First-principles data

## MnFe₂(001) slab (Fmmm), 6.0 Å thick film
DFT-PBE results
net moment: 1.81 μB/atom

## W2MoS3Se3 (Cm), sheet, 2 layers
r²SCAN+D3(BJ) results
cleavage energy: 0.46 J/m2

## Hf2Zr2N3 (R3m), neutral Zr vacancy (site 2 of 2), 28-atom cell
DFT-PBEsol results
mean outward shift of the defect site's first shell of neighbours: 0.103 Å
largest shift of a host atom: 0.128 Å

## SnPtS2Se2, sheet
DFT-PBE results
hole mass (harmonic mean over directions): 0.379 m_e

## NbWSe₃Te (P3m1), neutral tungsten antisite on the selenium site (WSe) (site 1 of 3), 24 atoms per supercell, pure elements as reference
DFT-r2SCAN results
remark: doubtful: it includes the strain energy of another functional's geometry
defect formation energy: 5.53 eV

## NaI(001) slab (Fm3̄m), 12.8 Å thick film
DFT-PBEsol results
ionization energy: 5.98 eV
experimental value: NaI (Fm-3m): ionisation energy 7.26 eV (photoelectric threshold)

## Zr₃GeO₈ (I4̄2m), niobium at the zirconium position (NbZr) (4-fold site), substituted fraction x = 1/6
DFT-PBE results
net spin moment of the cell: 1 μB

## BiSbI₆ (R3), ultrathin sheet, 2L
HSE06@PBE results
computed smallest direct gap: 2.869 eV

## Pd₂TeSeS₂ (P2₁)
DFT-PBEsol results
energy of formation: -0.28 eV/atom

## FeCo₂Pt(110) slab (Pmmm), 8.4 Å thick film
MACE-MPA-0 (machine-learned potential) results
surface energy: 1.79 J/m2

## epsilon-FeSi(001) slab, 8.9 Å thick film
DFT-r2SCAN results
remark: doubtful: it includes the strain energy of another functional's geometry
surface energy: 2.71 J/m2

## WMo3C4 (Imm2), Ta substituting for W, 1 in 4
DFT-PBEsol results
lattice constant a: 2.899 Å
lattice constant b: 11.26 Å
lattice constant c: 5.021 Å
mean distance from the doped site to its 6 nearest neighbours: 2.217 Å
change in volume per atom: 0.559 %

## InAlO3 (C2/m), (100) surface, 12.8 Å film
DFT-PBE results
computed band gap: 2.40 eV

## NbMoAs2 (P21/m), (010) surface, 6.9 Å film
DFT-PBE results
density of states within about 0.2 eV of the Fermi level: 0.660 states/eV per atom

## HgP₄ (P2₁/c)
DFT-PBEsol results
volume: 20.8 Å³/atom

## ZnS (Cm), neutral zinc vacancy (VZn) (site 1 of 5), in the sulfur-rich limit, using a cell of 30 atoms
DFT-PBEsol results
defect formation energy: 2.44 eV